DFT results

Crystal  System  Method  Remark  Result
bare Ru(0001)  surface Ru atom (bonded to H and 9 Ru, and to N of the adsorbate; 0.1 Å above the adsorbate-free surface's top heavy atom) beside the adsorbed product of the step NH3 → NH2* + H* (NH3 dissociates at a bond to H), coverage 0.99 per nm²  PBEsol ΔSCF on r2SCAN+rVV10 geometries  the product may have lower forms  binding energy of the Ru 3d5/2 photoemission line (zero at the Fermi level, calibrated using one measured line) 279.89 eV; Ru 3d5/2 binding energy shift relative to the substrate peak -0.10 eV
clean (110)-oriented RuAl surface  surface Ru atom (bonded to 6 Al and 4 Ru, and to Si of the adsorbate; 0.1 Å above the adsorbate-free surface's top heavy atom; one of 2 alike) beside reacted SiCl2 (split into ClSi (on Al and Ru) and Cl (on Al and Ru)), coverage 1.00 per nm²  r2SCAN ΔSCF on r2SCAN+rVV10 geometries  its lab check passed, but had no case like this; its calibration, in a metal, may not carry over; other products may be lower  binding energy of the Ru 3d5/2 photoemission line (zero at the Fermi level, calibrated using one measured line) 278.82 eV